Calculated properties

rhodium aluminide (space group Pm3̄m), solute Sn atoms, rich limits set by the pure elements or spontaneous vacancies, ignoring other compounds by RPBE on r²SCAN geometries (remark: the same calculation in r2SCAN missed its lab check; may not be converged with the cell's size; this route is in doubt) -> equilibrium activation energy for diffusion by the Rh vacancy mechanism, relative to its most stable site (Rh-rich limit) 8.44 eV, equilibrium activation energy for diffusion by the Rh vacancy mechanism, relative to its most stable site (Al-rich limit) 3.68 eV
rhodium silicide (space group Pnma), solute Y atoms, rich limits set by the pure elements or spontaneous vacancies, ignoring other compounds by r²SCAN (remark: this method missed its lab check; may not be converged with the cell's size; this route is in doubt) -> equilibrium activation energy for diffusion by the Rh vacancy mechanism, relative to its most stable site (Rh-rich limit) 6.26 eV, equilibrium activation energy for diffusion by the Rh vacancy mechanism, relative to its most stable site (Si-rich limit) 2.04 eV